DFT results

compound & symmetry & method & result \\
\hline
K$_2$MnSi$_4$O$_{10}$ & P$\bar{1}$, #2 & HSE & theoretical band gap 4.16 eV \\
Fe$_2$Cl$_{13}$ & P$\bar{1}$, #2 & r2SCAN+U+rVV10 & V$_{zz}$(Fe) 6.89 ×10²¹ V/m²; electric field gradient asymmetry η at the iron nucleus 0.69 \\